DFT results

crystal; case; theory; remark; transition level above valence band of amorphous InGaZn4O7 (+1/0) [eV]
V_O near the a-Al2O3/a-InGaZn4O7 interface; depth in a-InGaZn4O7 = 2.2 Å, relative to interface 1; DFT (r2SCAN); "one site in one model; a metastable level in HSE06; the glass itself may hold the carrier; the same calculation in HSE06 missed its lab check"; 0.71